Calculated properties

* orthorhombic ZrOsH<sub>3</sub> (Cmcm): r2SCAN+rVV10 net magnetic moment 0.00 μB per atom
* Zr31GeN32 (Pm-3m): DFT (r2SCAN) net magnetic moment 0.00 μB per atom
* Si2Se (Cmcm): HSE06+D3 net magnetic moment 0.00 μB per atom
* SrCu2O2 (I41/amd): DFT-PBEsol net magnetic moment 0.00 μB per atom
* orthorhombic MnFe<sub>5</sub>Co<sub>6</sub> (Immm): DFT (r2SCAN) net magnetic moment 2.39 μB per atom
* orthorhombic ErTa<sub>2</sub>N<sub>4</sub> (Pnma): DFT (r2SCAN) (remark: 4f moments left out) net magnetic moment 0.00 μB per atom
* triclinic LuY<sub>35</sub>Mo<sub>6</sub>O<sub>72</sub> (P1): DFT (r2SCAN) net magnetic moment 0.00 μB per atom
* Ba9Ca17CrO27 (Cm): r2SCAN0 (remark: the magnetic order is undecided) net magnetic moment 0.07 μB per atom